1. Sr2ScBiO6 in I4/m, tetragonal: r2SCAN+D3(BJ) static dielectric constant ε0 23.0
2. w-BN in P63mc, hexagonal, +0.5% (11-20) biaxial strain: DFT (r2SCAN) lowest zone-center optical phonon frequency (negative if imaginary) 484.3 cm^-1, average lattice thermal conductivity at 300 K 619.2 W/(m K), lattice thermal conductivity κ⊥ (normal to c) at 300 K 635.4 W/(m K), c-axis lattice thermal conductivity at 300 K 586.9 W/(m K), directionally averaged lattice thermal conductivity at 300 K without isotope scattering 1227 W/(m K); vs measured: unstrained BN (cubic, F-43m): thermal conductivity 748 W/(m K) (300 K); unstrained BN (hexagonal (α-BN), P63/mmc): thermal conductivity 2.9 W/(m K) (along c); unstrained BN (hexagonal, P63/mmc): thermal conductivity 400 W/(m K) (in the basal plane, 298 K, bulk, approximate)